DFT results

r2SCAN + defect scattering theory predicts that WSi2 [I4/mmm] (remark: not checked against measurements; this defect holds the excess only below a site fraction of about 2e-04 at 400 °C; only the initial slope, as a whole at.% may add far less; may not be converged with the cell's size) has a Δρ$_0$ per at.% excess W, Si-vacancy-compensated, dilute limit of 414 micro-ohm cm.